Ba2CdSeO6 (Fm-3m) / HSE06 hybrid DFT / ΔH_f -1.78 eV/atom
MnAu2GeSe4 (I-42m) / r2SCAN meta-GGA / ΔH_f -0.26 eV/atom
V3SbRh12 (Im-3m) / DFT (PBEsol) / ΔH_f -0.36 eV/atom
SiSeS (Pccm) / MACE-MPA-0 (machine-learned potential) (remark: doubtful: it includes the strain energy of another functional's geometry) / ΔH_f -0.55 eV/atom
C10H5ClSe3 (P-1) / r2SCAN+D3(BJ) / ΔH_f 0.15 eV/atom
ZrCrGe (I4/mmm) / DFT (PBEsol) (remark: not the ground state; doubtful) / ΔH_f -0.53 eV/atom
Al5Co3Mn3Ge (Cmm2) / MACE-MPA-0 (machine-learned potential) / ΔH_f -0.41 eV/atom
Ni2RuTiGe2 (P4mm) / HSE06 hybrid DFT / ΔH_f -0.37 eV/atom
B19 VPt (Pmma) / r2SCAN meta-GGA / ΔH_f -0.60 eV/atom
MoTaSnS6 (P3m1) / SOGGA (remark: doubtful: it includes the strain energy of another functional's geometry) / ΔH_f -0.66 eV/atom
wolframite-type gallium tantalate (P2/c) / vdW-DF-cx (remark: doubtful: it includes the strain energy of another functional's geometry) / ΔH_f -2.59 eV/atom
Pt2VTiSe8 (P2/m) / GAM (remark: doubtful: it includes the strain energy of another functional's geometry) / ΔH_f -0.21 eV/atom
Zr3CdS (Cmcm) / MACE-MPA-0 (machine-learned potential) / ΔH_f -0.70 eV/atom
Ni2SrBa3Sb2O12 (P-4m2) / DFT (PBEsol) / ΔH_f -1.92 eV/atom
NiAuPd3Ag (P-6m2) / LAK (remark: doubtful: it includes the strain energy of another functional's geometry) / ΔH_f 0.17 eV/atom
Sc4Ru3Pd (Cmmm) / DFT (PBEsol) / ΔH_f -0.67 eV/atom
Mg2BaGe2 (I4/mmm) / DFT (PBEsol) / ΔH_f -0.51 eV/atom
WFe5Si4 (P4/mmm) / r2SCAN meta-GGA / ΔH_f -0.18 eV/atom
Nb3W2C5 (R-3m) / TM (remark: doubtful: it includes the strain energy of another functional's geometry) / ΔH_f -0.33 eV/atom
Al5Cu3NiPt (Cm) / r2SCAN meta-GGA / ΔH_f -0.49 eV/atom
AgSnSb (F-43m) / vdW-DF-cx / ΔH_f 0.08 eV/atom
Re2WNbTe8 (Pmm2) / DFT-LDA (remark: doubtful: it includes the strain energy of another functional's geometry) / ΔH_f 0.02 eV/atom
AgAuZr2 (Pmma) / DFT (PBEsol) / ΔH_f -0.38 eV/atom
Ca2MgSi2O7 (P-421m) / SCAN (remark: doubtful: it includes the strain energy of another functional's geometry) / ΔH_f -3.29 eV/atom [lab value: formation enthalpy = -3876.9 kJ/mol, or -3.3484 eV/atom (298 K)]
Al2K2O2TeS (Pmm2) / r2SCAN meta-GGA / ΔH_f -1.64 eV/atom
NbCr3C2N2 (C2/m) / HSE06 hybrid DFT / ΔH_f 0.08 eV/atom
PtGaNb6 (Pm-3) / DFT (PBEsol) / ΔH_f -0.33 eV/atom
Al3Co2Mn (P4/mmm) / HSE06 hybrid DFT (remark: doubtful) / ΔH_f -0.39 eV/atom
CsZnBiBr6 (P-31c) / DFT (PBEsol) / ΔH_f -1.15 eV/atom
dizirconium carbide (Zr2C) (P-3m1) / OFR2 / ΔH_f -0.72 eV/atom
Sn5Ga2Ti4Ge (Cm) / r2SCAN meta-GGA / ΔH_f -0.25 eV/atom
V3Pt (Pm-3m) / DFT (PBEsol) / ΔH_f -0.24 eV/atom